[rev-vdW-DF2] Co(C2H4)Cl adsorbed on Al/Co-terminated CoAl(110): Co-C bond length of the adsorbed species = 1.94 Å, largest C-H bond length inside the adsorbate = 1.20 Å, Co-H bond length of the adsorbed species = 1.66 Å, d_C–C of the adsorbed species = 1.47 Å, Co-Cl bond length of the adsorbed species = 2.16 Å